Computed values

- Al3B2As5 (R3m), +2.4% biaxial strain in the (10-10) plane, other dimensions held: PET-OMat-S (machine-learned potential) lowest optical phonon at the zone centre (negative if imaginary) 56.39 cm⁻¹
- EuAgTeF (P4/nmm), on the lattice of EuAgSeF: GGA-PBEsol lowest optical phonon at the zone centre (negative if imaginary) 67.14 cm⁻¹
- CuPt-ordered GaAlAs2, at 1.5 GPa: GGA-PBEsol lowest optical phonon at the zone centre (negative if imaginary) 60.72 cm⁻¹, mean lattice thermal conductivity at 300 K 36.07 W/(m K), lattice thermal conductivity across the c axis at 300 K 37.31 W/(m K), lattice thermal conductivity along the c axis at 300 K 33.60 W/(m K), mean lattice thermal conductivity at 300 K with a single isotope of each element 36.52 W/(m K); vs measured: Al0.5Ga0.5As (alloy, F-43m) at ambient pressure: thermal conductivity = 11 W/(m K) (alloy)
- vacancy-ordered double perovskite Cs2ZrBr6 (Fm-3m, #225): N12 lowest optical phonon at the zone centre (negative if imaginary) 17.99 cm⁻¹, mean electronic relative permittivity 3.163, long-wavelength refractive index (mean over directions) 1.778, birefringence (extraordinary less ordinary index) 0.000
- Sn2ZrS3Se3 (P3m1, #156), at 2 GPa: r²SCAN+D3(BJ) lowest optical phonon at the zone centre (negative if imaginary) 25.93 cm⁻¹
- Sc2S3 (C2/m, #12): MACE-MPA-0+D3(BJ) (machine-learned potential) lowest optical phonon at the zone centre (negative if imaginary) 80.92 cm⁻¹
- BaAu2SiTe3Se (P1), -0.8% uniaxial strain along [100]: HSE06 hybrid DFT lowest optical phonon at the zone centre (negative if imaginary) 22.98 cm⁻¹
- VAl2F4 (I4/mmm, #139), on the lattice of VTl2F4: GGA-PBEsol lowest optical phonon at the zone centre (negative if imaginary) 19.66 cm⁻¹
- Zr5Mo (C2/m), +2.4% biaxial strain in the (001) plane: PET-OMat-S (machine-learned potential) lowest optical phonon at the zone centre (negative if imaginary) 32.27 cm⁻¹
- Rb2H2S (C2/c), on the lattice of K2H2S: r2SCAN meta-GGA lowest optical phonon at the zone centre (negative if imaginary) 35.45 cm⁻¹, mean electronic relative permittivity 3.303, long-wavelength refractive index (mean over directions) 1.817
- Cd4Se3Te (R-3m, #166): GGA-PBEsol lowest optical phonon at the zone centre (negative if imaginary) 39.47 cm⁻¹
- monoclinic Cu2GeS3, +1.5% biaxial strain in the (001) plane, other dimensions held: r2SCAN meta-GGA lowest optical phonon at the zone centre (negative if imaginary) 66.47 cm⁻¹
- Nb3As (Pm-3n, #223): HSE06 hybrid DFT lowest optical phonon at the zone centre (negative if imaginary) 111.5 cm⁻¹
- InAl3As2P2 (P3m1): GGA-PBEsol lowest optical phonon at the zone centre (negative if imaginary) 49.72 cm⁻¹
- In2Al3N5 (R3m, #160), at 5 GPa: GGA-PBEsol lowest optical phonon at the zone centre (negative if imaginary) 58.85 cm⁻¹
- Au2AgZn (C2/m, #12): SevenNet-0 (machine-learned potential) (remark: doubtful: it relaxed to a cell whose proportions differ from the given one's by over 8%) lowest optical phonon at the zone centre (negative if imaginary) 50.76 cm⁻¹
- WMoIrAl (Pmmm): GGA-PBEsol lowest optical phonon at the zone centre (negative if imaginary) 66.86 cm⁻¹
- Hf2VMo2 (R-3m), +2.4% uniaxial strain along [11-20]: PET-OMAD-S (machine-learned potential) lowest optical phonon at the zone centre (negative if imaginary) 121.4 cm⁻¹
- GaBNAs (Pmc21, #26): PET-OMat-S (machine-learned potential) lowest optical phonon at the zone centre (negative if imaginary) 106.6 cm⁻¹
- Cu2Se (Pn-3m): PET-MAD-S 1.6 (machine-learned potential) lowest optical phonon at the zone centre (negative if imaginary) -41.04 cm⁻¹
- ZrTaZn4 (F-43m): HSE06 hybrid DFT lowest optical phonon at the zone centre (negative if imaginary) 91.66 cm⁻¹
- SnI2 (R-3m, #166): r²SCAN+rVV10 lowest optical phonon at the zone centre (negative if imaginary) 59.48 cm⁻¹, mean lattice thermal conductivity at 300 K 0.731 W/(m K), lattice thermal conductivity across the c axis at 300 K 0.899 W/(m K), lattice thermal conductivity along the c axis at 300 K 0.394 W/(m K), mean lattice thermal conductivity at 300 K with a single isotope of each element 0.732 W/(m K)
- ZrNi2P2 (P-3m1, #164): PET-OMat-S (machine-learned potential) lowest optical phonon at the zone centre (negative if imaginary) 133.5 cm⁻¹
- ZnS (Pmmn, #59): r2SCAN meta-GGA lowest optical phonon at the zone centre (negative if imaginary) 54.55 cm⁻¹, mean lattice thermal conductivity at 300 K 7.844 W/(m K), mean lattice thermal conductivity at 300 K with a single isotope of each element 8.028 W/(m K); vs measured: ZnS (F-43m): thermal conductivity = 27.2 W/(m K) (298 K, multispectral-grade CVD)
- Cd2GeTe4 (I-4, #82), on the lattice of Hg2GeTe4: SevenNet-l3i5 (machine-learned potential) lowest optical phonon at the zone centre (negative if imaginary) 43.69 cm⁻¹
- La2Ag4ZnIn3 (Amm2, #38): r2SCAN meta-GGA lowest optical phonon at the zone centre (negative if imaginary) 22.70 cm⁻¹
- SrCaZr2O6 (Imm2), on the lattice of SrCaTi2O6: HSE06 hybrid DFT lowest optical phonon at the zone centre (negative if imaginary) -91.43 cm⁻¹
- Al3As2Sb (P3m1, #156), at 2 GPa: r2SCAN meta-GGA lowest optical phonon at the zone centre (negative if imaginary) 38.36 cm⁻¹, mean lattice thermal conductivity at 300 K 33.95 W/(m K), lattice thermal conductivity across the c axis at 300 K 41.28 W/(m K), mean lattice thermal conductivity at 300 K with a single isotope of each element 34.27 W/(m K)
- Mn2N (P63/mmc), at 6 GPa: HISS lowest optical phonon at the zone centre (negative if imaginary) 150.1 cm⁻¹
- HfCuZn2 (F-43m, #216): GGA-PBEsol lowest optical phonon at the zone centre (negative if imaginary) 147.2 cm⁻¹, electron-phonon coupling constant λ 0.401, electrons' mean free path at 300 K 7.179 nm
- LiMgIrSn (F-43m, #216): PET-OMAD-S (machine-learned potential) lowest optical phonon at the zone centre (negative if imaginary) 134.2 cm⁻¹
- rock-salt ZrN (Fm-3m, #225), +6.75% shear strain between [001] and [110]: GGA-PBEsol lowest optical phonon at the zone centre (negative if imaginary) 493.4 cm⁻¹